With DFT-r2SCAN, we obtain for hexagonal Ge1 Mn3 Sn2 (#191) a Ge 4s orbital occupancy per atom of 1.6, an occupied Ge 4s band centre relative to E$_{F}$ of -8.67 eV, a Ge 4p orbital occupancy per atom of 2.9 and an occupied Ge 4p band centre relative to E$_{F}$ of -3.02 eV.
Calculations on VFe4Ir (C2/m) with DFT-r2SCAN yield a V 3d orbital occupancy per atom of 3.9, an occupied V 3d band centre relative to E$_{F}$ of -2.49 eV, a Fe 3d orbital occupancy per atom of 6.7, an occupied Fe 3d band centre relative to E$_{F}$ of -3.06 eV, an Ir 5d orbital occupancy per atom of 8.1 and an occupied Ir 5d band centre relative to E$_{F}$ of -3.66 eV.
Calculations on hexagonal Cu2 Mg1 Zr1 (#194) with DFT-r2SCAN yield a Zr 4d orbital occupancy per atom of 3.5, an occupied Zr 4d band centre relative to E$_{F}$ of -1.89 eV, a Cu 3d orbital occupancy per atom of 9.7 and an occupied Cu 3d band centre relative to E$_{F}$ of -3.31 eV.
Calculations on triclinic Cl10 Nb2 O1 Po4 (#2) with r2SCAN+rVV10 yield a Nb 4d orbital occupancy per atom of 2.9, an occupied Nb 4d band center relative to the valence band maximum of -4.31 eV, a Po 6p orbital occupancy per atom of 3.5, an occupied Po 6p band center relative to the valence band maximum of -1.98 eV, an O 2p orbital occupancy per atom of 4.7 and an occupied O 2p band center relative to the valence band maximum of -4.68 eV.